Computed values

La on Zr's site next to a vacancy of O in HfZrO4 (space group Pc) (polar orthorhombic phase, Hf and Zr in alternate (001) planes, charge +1, on the O site with 2 Zr at 2.04 to 2.16 Å and 1 Hf at 2.13 Å, atom: Zr with 7 O at 2.00 to 2.89 Å, 2.4 Å from the defect) was studied in r²SCAN ΔSCF (remark: such values missed their lab check, which had only other elements), where its Zr 3d core-level shift (CLS) referenced to the ideal bulk crystal equals 0.17 eV, its Zr 3d initial-state CLS vs. defect-free bulk equals 0.13 eV and its final-state relaxation contribution to the Zr 3d BE shift from the perfect-lattice value equals 0.04 eV. An H atom (neighbours Ga at 1.62 Å (which has 3 O), Ga at 1.79 Å (4 O); nearest O at 2.54 and 2.55 Å) at an O vacancy holding one H (charge -1; as H on metal; the missing O was bonded to 3 Ga; nearest metals Ga at 1.8 Å, Ga at 1.8 Å, Ga at 2.5 Å, Ga at 3.4 Å and Ga at 3.7 Å) in a-Ga-Zn-O (cation ratio Ga:Zn = 5:1) was studied in HSE06 on r²SCAN geometries (remark: such values missed their lab check, which had only other elements; a learned potential made the glass; metals trap two of the electrons), where its C_Q(²H) equals 0.086 MHz and its quadrupolar asymmetry equals 0.15. a free-standing (111) slab of polar orthorhombic (Pca21) HfO2 with 6 cation layers (polar axis c, with 1 × (OH⁻ added on the positive face and H⁺ added on the negative face), doped with 1 Ti for Hf per 45 Å² cell, dopants in the middle layers) was studied in r²SCAN+rVV10 (remark: not checked against measurements), where its solution energy E_sol referenced to rutile-phase TiO2 and monoclinic HfO2 equals 0.396 eV per Ti. Within r²SCAN+rVV10, a surface O atom (bonded to H and Cu, and to Si of the adsorbate; donating an H bond to O; 1.1 Å above the adsorbate-free surface's top heavy atom) beside reacted SiHMe3 (split into C3H9Si (on O) and OH (with O from the slab, with no bond to the surface)) on clean Cu2O(111) (at a coverage of 0.81/nm²) (remark: another termination may be more stable; the surface is metastable, as it has a lower form; includes a rearrangement of the slab; other products may be lower) is found to have a length of the O–H bond of 0.99 angstrom, a length of the O–Cu bond of 1.90 angstrom, a surface–adsorbate O–Si bond length of 1.70 angstrom and a donated H-bond length (H···O) of 1.80 angstrom. Within harmonic transition-state theory on RPBE//rev-vdW-DF2, the reaction SiH2CH2CHCH2* → SiHCH2CHCH2* + H* on Ni/Si-terminated NiSi(010) (axes b < a < c) is found to have a decadic logarithm of the forward rate coefficient in s⁻¹ at 200 °C of 11.3, a decadic logarithm of the forward rate coefficient in s⁻¹ at 300 °C of 11.7, a decadic logarithm of the forward rate coefficient in s⁻¹ at 400 °C of 12.0 and a log10 of the reverse rate coefficient in s⁻¹ per surface site at 300 °C, for unit coverages of the reacting species of 9.3. Within hybrid DFT (HSE06), Mo on Ti's site in rhombohedral BaTiO3 (space group R3m) (remark: a charge may not be stable; the carriers may be the host's own; a further charge may be stable) is found to have a minimum stable charge q_min of -2 e. the precursor complex in the gas-phase ligand metathesis of MoI4 with BCl3 giving MoClI3 and BCl2I (S = 1) was studied in r²SCAN-D4//ωB97X-D3(BJ) (remark: not checked against measurements), where its enthalpy change from the free reactants at 298 K equals -7.2 kJ mol⁻¹. the gas-phase protolysis GeH4 + PH3 → GeH3PH2 + H2 was studied in CCSD(T)//ωB97X-D3(BJ) (remark: the same calculation in ωB97M-V missed its lab check on activation energies; its basis overbinds saddles with such heavy atoms, so the barrier is probably too low), where its activation enthalpy at 298 K relative to the separated reactants on the singlet surface equals 260.3 kJ mol⁻¹. Within r²SCAN ΔSCF on r²SCAN+rVV10 geometries, a C atom (bonded to 3 H and Ga, and to Hf of the surface) of intact adsorbed GaMe3 on amorphous HfO2 with a surface fluorine density of 6.7 nm⁻² (at a coverage of 0.84/nm²) (remark: not checked against measurements; one small patch, and a learned potential made the glass; the surface is metastable, as it has a lower form) is found to have a C 1s XPS chemical shift vs. gas-phase Ga(CH3)3 (C bonded to 3 H and Ga) of -0.20 eV, an initial-state component of the C 1s core-level binding energy shift, referenced to C bonded to 3 H and Ga in isolated gas-phase GaMe3 of 1.19 eV and a ΔEFS for C 1s relative to C bonded to 3 H and Ga in gaseous GaMe3 of -1.39 eV. An O atom (bonded to 2 Ga and 1 Zn; 3.59 Å from the defect) at interstitial H (charge +1; as a hydroxyl; nearest metals Ga at 2.4 Å, Ga at 2.5 Å, Ga at 2.6 Å, Zn at 2.9 Å and Zn at 3.1 Å) in a-Ga-Zn-O (cation ratio Ga:Zn = 1:1) was studied in LAK on r²SCAN geometries (remark: such values missed their lab check; a learned potential made the glass; includes a lasting rearrangement of the glass), where its oxygen-17 quadrupolar coupling C_Q equals 4.91 MHz. Within harmonic transition-state theory on optB88-vdW//rev-vdW-DF2, the surface reaction SiH3CH3_ad → SiH2CH3_ad + H_ad on Si-terminated CoSi2(111) in the presence of 5.4 coadsorbed Co per nm² (surface cell area 1.12 nm²) (remark: the same calculation in rev-vdW-DF2 missed its lab check on clean surfaces' barriers; the saddle has no imaginary mode on a rigid slab) is found to have a log10 of the reverse rate coefficient in s⁻¹ per surface site at 300 °C, for unit coverages of the reacting species of 10.0 and a log₁₀ of the surface reaction probability per collision from the gas phase at 300 °C of 0.0. Within r²SCAN-D4//ωB97X-D3(BJ), the gas-phase ion-pair formation e⁻ + SbCl3(SMe2) → SbCl2(SMe2)⁺ + Cl⁻ + e⁻ (remark: not checked against measurements) is found to have a 0 K thermochemical limit for the reaction of 6.18 eV.